{"compound": "monoclinic Si2CO6", "space_group": "#15", "method": "r2SCAN+rVV10", "calculated band gap [eV]": 6.44}
{"compound": "trigonal La2GeBr2", "space_group": "#164", "method": "r2SCAN+D4", "calculated band gap [eV]": 0.61}